GGA-PBEsol predicts that tetragonal ZnSr2F6 (I4/mmm) has a calculated energy band gap of 4.23 eV.
GGA-PBEsol gives tetragonal Bi8PdZnRh2 (I4/mmm) a calculated energy band gap of 0.00 eV.